Computed values

## CdGaAsS (R3m), Si on Ga's site
DD-RSH-CAM results
(1+/0) donor level above the valence band: 1.63 eV
(1+/0) donor level below the conduction band: 0.00 eV

## WO3 (tungsten oxide) (P21/c), Ru at an interstitial site
HSE results
remark: further charges may be stable
(4+/3+) transition level above the valence band: 1.88 eV
(4+/3+) transition level below the conduction band: 1.20 eV
(3+/2+) triple donor level above the valence band: 2.43 eV
(3+/2+) triple donor level below the conduction band: 0.65 eV

## Ba3Al2F12 (barium aluminum fluoride) (Pnnm), substitutional O on the F site, Wyckoff 4f, x = 0, y = 0.5, z = 0.37
HSE results
(1+/0) donor level above the valence band: 0.59 eV
(1+/0) donor level below the conduction band: 8.62 eV
(0/1-) acceptor level above the valence band: 3.16 eV
(0/1-) acceptor level below the conduction band: 6.06 eV

## TlSbP2S6 (P21), substitutional As on the S site, 2a position with (x, y, z) = (0.17, 0.41, 0.52)
r2SCAN+rVV10 with HSE06 band edges results
(1-/2-) double acceptor level above the valence band: 2.26 eV
(1-/2-) double acceptor level below the conduction band: 0.37 eV
(2-/3-) triple acceptor level above the valence band: 2.28 eV
(2-/3-) triple acceptor level below the conduction band: 0.35 eV